* an O vacancy near the interface of amorphous HfO2 on amorphous InGaZnO4, 0.7 Å into the amorphous InGaZnO4 from interface 1, at a site bonded to 1 Hf + 1 In + 1 Zn: HSE06 (remark: one site in one model; a metastable level; the glass itself may hold the carrier; a nearby site is lower; a lower state of another sort isn't counted; this method missed its lab check; includes rebonding) vertical transition level relative to the a-InGaZnO4 valence band maximum, q = +1 → 0 3.39 eV, energy gained by relaxing the defect in charge state 0 from the geometry of charge state +1 1.23 eV, vertical transition level relative to the a-InGaZnO4 valence band maximum, q = 0 → +1 1.54 eV, energy gained by relaxing the defect in charge state +1 from the geometry of charge state 0 0.62 eV, configuration-coordinate difference ΔQ between the +1 and 0 charge states 15.6 amu^½ Å
* O_i near the a-SiO2/a-InGaZnO4 interface, 1.6 Å from interface 2 in a-SiO2, bonded to 2 O for q = +2 and to 2 Si for q = -2: HSE06 (remark: one site in one model; a metastable level; the defect moves or rebonds away from this site; not converged with the cell's size; this method missed its lab check; includes rebonding) vertical transition level relative to the a-InGaZnO4 valence band maximum, q = -1 → -2 3.66 eV, energy gained by relaxing the defect in charge state -2 from the geometry of charge state -1 1.78 eV, vertical transition level relative to the a-InGaZnO4 valence band maximum, q = -2 → -1 0.23 eV, energy gained by relaxing the defect in charge state -1 from the geometry of charge state -2 1.65 eV, configuration-coordinate difference ΔQ between the -1 and -2 charge states 7.4 amu^½ Å